Simulation summary

According to r2SCAN with HSE06 band edges, the ZnSe(001)–Ir interface (remark: this method failed a lab check: a barrier's change between two contacts on one III–V crystal; this method failed a lab check: a barrier's change between two nitrides or other such compounds on Si or Ge) has an electron barrier of 1.57 eV and a hole barrier of 0.72 eV.
According to r2SCAN with HSE06 band edges, the c-BN(001)–Ni₃Si interface (remark: this method failed its lab check) has an electron barrier of 3.44 eV and a hole barrier of 2.34 eV.
At the r2SCAN with HSE06 band edges level, WNi4 on H-terminated diamond(110) (remark: this method failed its lab check) shows an electron barrier of 4.86 eV and a hole barrier of 0.44 eV.
At the r2SCAN+rVV10 with HSE06 band edges level, Fm-3m ThGe(100) on Pnnm In4Te3(010) (remark: this method failed a lab check: a barrier's change between two metals on one substrate) shows an electron barrier of 0.28 eV and a hole barrier of 0.19 eV.
According to r2SCAN+rVV10 with HSE06 band edges, the P6₃/mmc PdTe(101̄0)/Amm2 BaTiO₃(010) interface (remark: this method failed a lab check: a barrier's change between two metals on one substrate) has an electron barrier of 1.93 eV and a hole barrier of 1.59 eV.
According to r2SCAN with HSE06 band edges, the Si(111)–Lu₅Si₃ interface has an electron barrier of 0.18 eV and a hole barrier of 0.94 eV.
At the r2SCAN with HSE06 band edges level, the Si(001)–Pt₂Si interface, with W segregation (remark: this method failed its lab check) shows an electron barrier of 0.57 eV and a hole barrier of 0.55 eV.
According to r2SCAN+rVV10 with HSE06 band edges, the Fd3̄m SrPd₂(110)/F4̄3m SiGe(110) interface (remark: this method failed a lab check: a barrier's change between two metals on one substrate) has an electron barrier of 0.76 eV and a hole barrier of 0.24 eV.
According to r2SCAN+rVV10 with HSE06 band edges, monolayer InSe on Al(100) (remark: this method failed a lab check: a barrier's change between two contacts, against spectra) has an electron barrier of 0.357 eV and a hole barrier of 2.055 eV.
At the r2SCAN with HSE06 band edges level, the Si(001)–α-FeSi₂ interface, with Be segregation (remark: this method failed its lab check) shows an electron barrier of 0.71 eV and a hole barrier of 0.41 eV.
At the r2SCAN with HSE06 band edges level, the CdS(0001)–Au₅Sn interface (remark: this method failed its lab check) shows an electron barrier of 0.60 eV and a hole barrier of 1.57 eV.
According to r2SCAN with HSE06 band edges, Mo2B on Ga2AsSb(001) (remark: this method failed its lab check) has an electron barrier of 0.29 eV and a hole barrier of 0.12 eV.
At the r2SCAN with HSE06 band edges level, the ZnO(101̄0)–ScZn interface (remark: this method failed its lab check) shows an electron barrier of -0.50 eV and a hole barrier of 3.00 eV.
At the HSE06 level, In in place of Si at the interface of MoSi2(110) on Si(111) (1.95×10¹⁴ per cm²) (remark: an idealized interface; the same calculation in r2SCAN failed its lab check) shows an electron barrier of 0.50 eV and a hole barrier of 0.65 eV.
At the r2SCAN+rVV10 with HSE06 band edges level, the Pm3̄m ScAl₃(110)/I4̄2d ZnSiAs₂(101) interface (remark: this method failed a lab check: a barrier's change between two metals on one substrate) shows an electron barrier of 0.86 eV and a hole barrier of 0.84 eV.
At the r2SCAN+rVV10 with HSE06 band edges level, the YOF(0001)/Pd(111) interface shows an electron barrier of 3.79 eV.
According to r2SCAN+rVV10 with HSE06 band edges, Fm-3m Rh(111) on P41212 SiO2(101) (remark: this method failed a lab check: a barrier's change between two metals on one substrate) has an electron barrier of 3.63 eV and a hole barrier of 3.92 eV.
According to r2SCAN with hybrid band edges, amorphous Sc₂O₃ on top of Ge (remark: a learned potential made the glass; this method failed its lab check) has an electron barrier of 2.438 eV and a hole barrier of 2.721 eV.
At the r2SCAN+rVV10 with HSE06 band edges level, the Pnma Co₂Si(001)/P4₂/mnm Bi₂MgO₆(101) interface (remark: this method failed a lab check: a barrier's change between two metals on one substrate) shows an electron barrier of -0.99 eV and a hole barrier of 2.06 eV.
At the r2SCAN+rVV10 with HSE06 band edges level, the P6₃/mmc Nb₄AlC₃(0001)/R3̄c RhF₃(011̄2) interface (remark: this method failed a lab check: a barrier's change between two metals on one substrate) shows an electron barrier of 1.62 eV and a hole barrier of 1.59 eV.
At the r2SCAN+rVV10 with HSE06 band edges level, the F4̄3m NiMnSb(110)/F4̄3m GaSb(110) interface (remark: this method failed a lab check: a barrier's change between two metals on one substrate) shows an electron barrier of 0.42 eV and a hole barrier of 0.20 eV.
At the r2SCAN+rVV10 with HSE06 band edges level, the LiYF₄(101)/Co(0001) interface shows an electron barrier of 4.39 eV.
According to r2SCAN+rVV10 with HSE06 band edges, the ZnWO₄(010)/Au(111) interface has an electron barrier of 1.45 eV.
According to r2SCAN with HSE06 band edges, the Si(110)–WSi₂ interface, with Bi segregation (remark: this method failed its lab check) has an electron barrier of 0.32 eV and a hole barrier of 0.80 eV.